[r2SCAN] As1 N1 O1 (Cc), in the PNO lattice: mean electron effective mass = 0.42 m_e
[rVV10] CH7N7O4 (Pc) (remark: doubtful): mean electron effective mass = 5.92 m_e
[HSE06] UCdO4 (R-3m) (remark: doubtful): mean electron effective mass = 3.05 m_e
[r2SCAN+D3(BJ)] Hf1 S4 Se2 Zr2 (P-3m1): mean electron effective mass = 0.60 m_e
[SOGGA] Ag1 F1 Pb1 Te1 (P4/nmm): mean electron effective mass = 0.25 m_e
[PBEsol+D3(BJ)] C15H15N3O2 (P-1), at 2 GPa: mean electron effective mass = 2.41 m_e
[r2SCAN] Hf3 O10 Sr4 (I4/mmm), pressurized to 5 GPa: mean electron effective mass = 0.50 m_e
[PBEsol+D3(BJ)] Ag2Al2S3Te (C2): mean electron effective mass = 0.19 m_e
[PBEsol+D3(BJ)] C2H6Hg (P21/c): mean electron effective mass = 0.84 m_e
[optB88-vdW] NaHSe (sodium hydrogen selenide) (C2/m): mean electron effective mass = 0.34 m_e
[r2SCAN] La2 Ni1 O6 Ti1 (R-3) (remark: not the ground state; doubtful): mean electron effective mass = 1.23 m_e
[rVV10] C14H4S12 (P-1), -3% (001) biaxial strain (remark: doubtful: the result may have an error that comes from the set-up or the analysis): mean electron effective mass = 2.72 m_e
[HSE06] H1 La2 Li1 O3 (Immm), +1.5% shear deformation between [100] and [010]: mean electron effective mass = 0.58 m_e
[MVS] Be2AsN3 (Cmc21): mean electron effective mass = 0.53 m_e
[LAK] Mg4MnSTe4 (I-4) (remark: doubtful): mean electron effective mass = 0.84 m_e
[AM05] Ba1 H1 Sb1 (P1) (remark: doubtful): mean electron effective mass = 0.17 m_e